corundum-type V2O3(0001), 9.6 Å film by DFT (PBE) => net spin moment 0.61 Bohr magnetons per atom
wurtzite GaP in P63mc, (11-20) surface, 5.8 Å film by DFT (PBEsol) => ionisation energy 5.71 eV; vs experimental value: GaP (F-43m): ionisation energy = 6.05 eV
CuPt-ordered In0.5Al0.5P(11-20) in R3m, 8.0 Å film by PET-OMat-S (machine-learned potential) => surface energy σ 0.67 J m-2
wurtzite ZnSe(10-10) in P6_3mc, 6.9 Å film by DFT (PBE) (remark: doubtful: it includes the strain energy of another functional's geometry) => surface energy σ 0.26 J m-2; vs experimental value: ZnSe (F-43m): surface energy = 0.6 J/m² ((110) face, fracture energy, fracture experiments)
epsilon-GaTe, freestanding sheet, 2 layers by PBEsol+D3 (remark: doubtful) => ionisation energy 4.79 eV; vs experimental value: GaTe (C2/m): ionisation energy = 4.95 eV
tetragonal Sr2MgWO6(100), 8.3 Å film by DFT (PBEsol) => ionisation energy 5.41 eV
Cs4CdAsP in R3m, Bi substituting for Cd, 1 in 4 by DFT (PBEsol) => lattice parameter along the a axis 6.210 Å, cell length c 28.00 Å, avg. dopant–NN distance (2 neighbors) 2.639 Å, lattice volume change on a per-atom basis -0.312 %
ordered Mg0.5Cd0.5Te in P3m1, Cl_Te defect (next to 3 Cd and 1 Mg), 1 in 18 by optB88-vdW => computed width of the largest electronic gap close to E_F 1.137 eV, computed highest occupied to lowest unoccupied eigenvalue gap 0.000 eV
Y3Pd4 in R-3 by BLYP => DOS within ~0.4 eV of E_F 0.526 states/eV per atom
Sc4O3SeS2 in C2 by hybrid DFT (HSE06) => computed band gap 2.10 eV
ordered GeS0.25Se0.75, freestanding sheet by DFT (LDA) => ionisation energy 4.44 eV
W2CoB2(100) in Immm, 9.5 Å film by MACE-MPA-0 (machine-learned potential) => surface energy σ 4.02 J m-2
hexagonal La2O2S in P-3m1, (11-20) surface, 6.0 Å film by DFT (PBEsol) => computed band gap 2.26 eV
In3GaSe2S2 in P3m1, Br_S defect (site 2 of 2), 1 in 8 by PBE+D3(BJ) (remark: doubtful: the moment doesn't fit the electron count, so bands are partly filled on this k-mesh) => net spin magnetization integrated over the cell 0.556 Bohr magnetons, highest spin magnetic moment among all atomic sites 0.034 Bohr magnetons
CoPd, slab cut parallel to the (11-20) plane, about 8 Å thick, with Fe for the outermost Pd by DFT (PBE) => net spin moment 1.52 Bohr magnetons per atom
B2 NiMn(110) in Pm-3m, 12.2 Å film by DFT (PBEsol) => average nearest-neighbor distance 2.445 Å, separation of the film's two opposite outermost atomic planes 10.27 Å, shortest nearest-neighbor distance 2.369 Å
Ti2GeO6 in C2 by LAK (remark: doubtful) => electron effective mass m* 2.00 m₀
Hf2Ga in I4/mcm, neutral Ga interstitial, 24-atom cell, Hf-rich by vdW-DF-C09 (remark: doubtful: it includes the strain energy of another functional's geometry) => E_form 2.67 eV
SnSi4CGe4(100) in Imm2, 5.7 Å film by r²SCAN+D3(BJ) => DOS within ~0.2 eV of E_F 0.301 states/eV per atom
Sc3GaC in Pm-3m, neutral Ga vacancy, 35-atom cell by DFT (PBE) => DOS within ~0.4 eV of E_F 0.436 states/eV per atom
SnSi5(11-20) in P3m1, 4.0 Å film, hydrogen-capped by DFT (PBE) => EA 3.04 eV
TiMoN2 in P-3m1 by MACE-MPA-0 (machine-learned potential) (remark: without LO-TO splitting) => ω_max(Γ) 547 cm⁻¹
Dy2TaNbO8 in P2 by DFT (PBEsol) (remark: doubtful: the cells may be in different spin or electronic states, so their differences needn't come from the stated change) => volume per atom 12.1 Å³/atom
AgInSe2 in P4/nmm, In_Ag^0 defect, 32-atom cell by DFT (PBEsol) => average outward breathing displacement of the defect's nearest neighbours -0.011 Å, largest displacement of a host atom 0.140 Å